WCuBa2O6 in I4/mmm was studied in r2SCAN and HSE06, where its strongest infrared line equals 582 cm-1, its strongest infrared line's intensity equals 3198 km/mol, its total infrared intensity equals 11217 km/mol and its highest polar longitudinal frequency equals 745 cm-1.